{"compound": "La₃Si₆N₁₁", "space_group": "P4bm", "method": "r2SCAN", "single-crystal elastic constant C11 [GPa]": 316, "single-crystal elastic constant C12 [GPa]": 134, "single-crystal elastic constant C13 [GPa]": 75.8, "single-crystal elastic constant C33 [GPa]": 275, "single-crystal elastic constant C44 [GPa]": 91.6, "single-crystal elastic constant C66 [GPa]": 141}
{"compound": "MnPF", "space_group": "P1̄", "method": "r2SCAN", "single-crystal elastic constant C45 [GPa]": -2.3, "single-crystal elastic constant C46 [GPa]": 1.3, "single-crystal elastic constant C56 [GPa]": -0.3}
{"compound": "InGeSe", "space_group": "R-3m", "method": "r2SCAN+rVV10", "single-crystal elastic constant C11 [GPa]": 90.1, "single-crystal elastic constant C12 [GPa]": 27.3, "single-crystal elastic constant C13 [GPa]": 14.2, "single-crystal elastic constant C33 [GPa]": 44.9, "single-crystal elastic constant C44 [GPa]": 12.4, "single-crystal elastic constant C14 [GPa]": -1.3}
{"compound": "Ti₂AuC", "space_group": "Cmcm", "method": "r2SCAN", "single-crystal elastic constant C11 [GPa]": 322, "single-crystal elastic constant C12 [GPa]": 89.6, "single-crystal elastic constant C13 [GPa]": 104, "single-crystal elastic constant C22 [GPa]": 255, "single-crystal elastic constant C23 [GPa]": 159, "single-crystal elastic constant C33 [GPa]": 322}
{"compound": "YPSe₄", "space_group": "P1̄", "method": "r2SCAN+rVV10", "single-crystal elastic constant C45 [GPa]": 0.9, "single-crystal elastic constant C46 [GPa]": -2.3, "single-crystal elastic constant C56 [GPa]": 2.5}
{"compound": "K3La2BiS6", "space_group": "C2/m", "method": "r2SCAN+rVV10", "single-crystal elastic constant C46 [GPa]": 9.9}
{"compound": "Rh₃IrAl₄", "space_group": "Pmmm", "method": "r2SCAN", "single-crystal elastic constant C44 [GPa]": 99.1, "single-crystal elastic constant C55 [GPa]": 127, "single-crystal elastic constant C66 [GPa]": 127}
{"compound": "Ag2Co3(P2O7)2", "space_group": "P-1", "method": "r2SCAN+U", "single-crystal elastic constant C44 [GPa]": 25.9, "single-crystal elastic constant C55 [GPa]": 38.8, "single-crystal elastic constant C66 [GPa]": 49.4, "single-crystal elastic constant C14 [GPa]": 5.1, "single-crystal elastic constant C15 [GPa]": -11.6, "single-crystal elastic constant C16 [GPa]": 5.1}
{"compound": "U₂Re₂C₃", "space_group": "C2/m", "method": "r2SCAN", "single-crystal elastic constant C11 [GPa]": 367, "single-crystal elastic constant C12 [GPa]": 137, "single-crystal elastic constant C13 [GPa]": 147, "single-crystal elastic constant C22 [GPa]": 311, "single-crystal elastic constant C23 [GPa]": 45.2, "single-crystal elastic constant C33 [GPa]": 270}
{"compound": "Ti₆MoPd", "space_group": "I4/mmm", "method": "r2SCAN", "single-crystal elastic constant C11 [GPa]": 196, "single-crystal elastic constant C12 [GPa]": 117, "single-crystal elastic constant C13 [GPa]": 106, "single-crystal elastic constant C33 [GPa]": 155, "single-crystal elastic constant C44 [GPa]": 54.0, "single-crystal elastic constant C66 [GPa]": 74.1}
{"compound": "SrY₅S₆", "space_group": "C2/m", "method": "r2SCAN", "single-crystal elastic constant C44 [GPa]": 74.1, "single-crystal elastic constant C55 [GPa]": 74.9, "single-crystal elastic constant C66 [GPa]": 52.8, "single-crystal elastic constant C15 [GPa]": -31.1, "single-crystal elastic constant C25 [GPa]": 32.0, "single-crystal elastic constant C35 [GPa]": 0.1}
{"compound": "La₆AsO₁₂", "space_group": "R3̄", "method": "r2SCAN", "single-crystal elastic constant C15 [GPa]": -0.4}
{"compound": "CaLaAl", "space_group": "P63/mmc", "method": "r2SCAN", "single-crystal elastic constant C11 [GPa]": 80.6, "single-crystal elastic constant C12 [GPa]": 31.0, "single-crystal elastic constant C13 [GPa]": 11.8, "single-crystal elastic constant C33 [GPa]": 86.6, "single-crystal elastic constant C44 [GPa]": 28.0}
{"compound": "AgVO(AsO₄)", "space_group": "C2/c", "method": "r2SCAN+U", "single-crystal elastic constant C46 [GPa]": 12.2}
{"compound": "TaCoNiRh", "space_group": "Pmmm", "method": "r2SCAN", "single-crystal elastic constant C11 [GPa]": 365, "single-crystal elastic constant C12 [GPa]": 190, "single-crystal elastic constant C13 [GPa]": 206, "single-crystal elastic constant C22 [GPa]": 369, "single-crystal elastic constant C23 [GPa]": 168, "single-crystal elastic constant C33 [GPa]": 410}
{"compound": "La8PtCu2", "space_group": "C2/m", "method": "r2SCAN", "single-crystal elastic constant C46 [GPa]": 2.4}
{"compound": "CrSb₃(PO₄)₆", "space_group": "R3", "method": "r2SCAN+U", "single-crystal elastic constant C15 [GPa]": 4.8}
{"compound": "MgSb₄Te₇", "space_group": "P3̄m1", "method": "r2SCAN+rVV10", "single-crystal elastic constant C11 [GPa]": 76.4, "single-crystal elastic constant C12 [GPa]": 22.4, "single-crystal elastic constant C13 [GPa]": 19.9, "single-crystal elastic constant C33 [GPa]": 36.5, "single-crystal elastic constant C44 [GPa]": 19.7, "single-crystal elastic constant C14 [GPa]": 8.3}
{"compound": "Rb₃NaBe₂F₈", "space_group": "P3̄m1", "method": "r2SCAN", "single-crystal elastic constant C11 [GPa]": 70.5, "single-crystal elastic constant C12 [GPa]": 24.5, "single-crystal elastic constant C13 [GPa]": 16.7, "single-crystal elastic constant C33 [GPa]": 78.2, "single-crystal elastic constant C44 [GPa]": 15.3, "single-crystal elastic constant C14 [GPa]": -4.4}
{"compound": "ThAu₂Al₂", "space_group": "P4/nmm", "method": "r2SCAN", "single-crystal elastic constant C11 [GPa]": 202, "single-crystal elastic constant C12 [GPa]": 70.5, "single-crystal elastic constant C13 [GPa]": 103, "single-crystal elastic constant C33 [GPa]": 175, "single-crystal elastic constant C44 [GPa]": 67.2, "single-crystal elastic constant C66 [GPa]": 48.7}
{"compound": "C₂₂H₁₈CdN₈O₈", "space_group": "P1̄", "method": "r2SCAN+rVV10", "single-crystal elastic constant C45 [GPa]": -4.4, "single-crystal elastic constant C46 [GPa]": 1.0, "single-crystal elastic constant C56 [GPa]": -2.0}
{"compound": "NiCoMnF6", "space_group": "P42nm", "method": "r2SCAN+U", "single-crystal elastic constant C11 [GPa]": 127, "single-crystal elastic constant C12 [GPa]": 106, "single-crystal elastic constant C13 [GPa]": 89.0, "single-crystal elastic constant C33 [GPa]": 194, "single-crystal elastic constant C44 [GPa]": 35.6, "single-crystal elastic constant C66 [GPa]": 88.2}
{"compound": "Sr₂RuSbO₆", "space_group": "P2₁/c", "method": "r2SCAN", "single-crystal elastic constant C46 [GPa]": 7.6}
{"compound": "Sr2ScF7", "space_group": "P21/c", "method": "r2SCAN", "single-crystal elastic constant C11 [GPa]": 97.3, "single-crystal elastic constant C12 [GPa]": 55.4, "single-crystal elastic constant C13 [GPa]": 53.8, "single-crystal elastic constant C22 [GPa]": 136, "single-crystal elastic constant C23 [GPa]": 61.9, "single-crystal elastic constant C33 [GPa]": 130}